Simulation summary

Task: estimate the MACE-MPA-0 (machine-learned potential) result for rhombohedral O6PbSc2Sn in R3.
Answer: formation enthalpy -2.56 eV per atom

Task: estimate the LDA result for trigonal HgSSeZn in P3m1.
Answer: V/N 23.1 Å^3/atom